According to r²SCAN, Ni5Rh6Be5 in P4/mmm (remark: the magnetic order is undecided) has a maximum local magnetic moment of 0.88 μB, a μ_0M_s of 0.00 T, a magnitude of the spin polarisation of the Fermi-level density of states of 0.00 % and an energy of the lowest non-ferromagnetic order relative to the ferromagnetic state of -1 meV per magnetic atom.
At the r²SCAN level, V8GaC4 in C2/m shows a G-modulus of 88 GPa and an elastic modulus of 233 GPa.
At the r²SCAN level, Sc$_{3}$CoAs$_{2}$ in Pnma shows a cell volume per atom of 18.1 Å^3/atom.
According to r²SCAN, a (11-1)-oriented MnOs$_{2}$O$_{6}$ surface in C2/m has a specific surface energy of 1.17 J/m^2.
According to the RPA on the bulk modulus (on r2SCAN's orbitals), In3AlBi4 in P-43m has a RPA bulk modulus of 42 GPa.
At the ensemble Monte Carlo (on r2SCAN's valleys corrected by HSE06) level, ZnGaAlAs$_{2}$Se in P3m1 (bands: hse06, direction: fastest, kelvin: 300, field: 100, length: 50) shows a peak electron drift velocity of 2.05 10⁷ cm/s, a field strength at which the electron drift velocity rises to 90% of its maximum of 10 kV/cm, an electron peak-velocity field of 15 kV/cm, a percentage fall in electron velocity from its maximum on doubling the field of 28 %, a v$_{drift}$ (electrons, F = 100 kV/cm) of 0.93 10⁷ cm/s and an average energy per electron in an electric field of 100 kV/cm of 0.751 eV.
At the the RPA on formation and cohesion (on r2SCAN's orbitals) level, AgSbO3 in C2/m shows a RPA formation energy of -1.15 eV/atom and a RPA atomization energy per atom of 3.72 eV/atom.
At the r²SCAN level, TiRuO$_{4}$ in P-42$_{1}$m shows a magnetic moment of 0.00 Bohr magnetons per atom.
According to r²SCAN, GaNbO3 in P-1 has a cell volume per atom of 10.8 Å^3/atom.
At the HSE06 level, La$_{3}$Sc$_{2}$AlO$_{9}$ in P-3c1 shows a calculated minimum direct band gap of 6.05 eV.
At the r2SCAN+rVV10 level, Ni$_{3}$PdSb$_{3}$ in R-3m shows a cell volume per atom of 16.8 Å^3/atom.
At the r2SCAN+rVV10 level, Bi$_{4}$TeS$_{5}$ in C2/m shows a cell volume per atom of 29.6 Å^3/atom.
According to r²SCAN, CsFeSiO$_{4}$ in Imm2 has a ΔH$_{f}$ of -2.40 eV/atom.
According to r²SCAN, YBeZn$_{4}$ in P-6m2 has a ΔH$_{f}$ of -0.28 eV/atom.
According to r²SCAN, a (112)-oriented Ta$_{4}$Mn$_{5}$CoAl$_{2}$ surface in C2/m has a specific surface energy of 2.65 J/m^2.
At the r2SCAN+U level, CuCdO$_{2}$ in P2$_{1}$/m shows a ΔH$_{f}$ of -0.99 eV/atom.